| Compound | Symmetry | Method | Result |
|---|---|---|---|
| tetragonal Cu$_{3}$Al | P4/mmm | r2SCAN | reflectivity at 450 nm 50 %; reflectivity at 550 nm 33 %; reflectivity at 633 nm 89 %; reflectivity at 650 nm 91 % |
| SrZnOS | Cmc21 | r2SCAN | ΔH$_{f}$ -2.04 eV/atom |
| hexagonal Ca$_{3}$Rh$_{4}$Al$_{12}$ | P6$_{3}$/mmc | r2SCAN | interband imaginary permittivity ε″ at 0.5 eV 47; interband imaginary permittivity ε″ at 0.75 eV 45; interband imaginary permittivity ε″ at 1 eV 32; interband imaginary permittivity ε″ at 1.25 eV 22; interband imaginary permittivity ε″ at 1.5 eV 17; interband imaginary permittivity ε″ at 2 eV 14 |
| tetragonal BaCa$_{2}$Y | P4/mmm | r2SCAN | total magnetic moment per atom 0.00 μ_B/atom |